Simulation summary

Within TM, Rb2AgCoCl6 (P-3m1, No. 164) is found to have a conduction-band effective mass of 2.07 mₑ.
The (11-20) surface plane of RuPt (P-6m2, No. 187) (4.1 Å slab) was studied in PBEsol+DMFT, where its largest long-lived d-shell local moment in the paramagnetic state equals 0.520 Bohr magnetons, its maximum instantaneous local moment of a d shell equals 1.696 Bohr magnetons and its mass enhancement factor equals 1.394.
Within DFT-r2SCAN, a neutral In-on-Pd antisite (next to 4 In and 8 Pd) in HfPd6In (P4/mmm) (32-atom cell) is found to have an average outward displacement of the defect's nearest neighbors of 0.034 angstrom and a largest displacement magnitude among host-lattice atoms of 0.141 angstrom.
Within rVV10, a neutral fluorine interstitial defect in V2Te9 (C2/c, No. 15) (44-atom supercell) is found to have a mean density of states in a window of roughly ±0.4 eV centred on E_F of 0.457 states/eV per atom, a spin polarization near E_F of 5.32 % and a largest single-site spin moment (m_max) of 1.163 Bohr magnetons.